Computed values

Au2GaTe3 [Cc], (010) surface, 19.7 Å film by TASK → DOS within ~0.2 eV of E$_F$ 0.418 states/eV per atom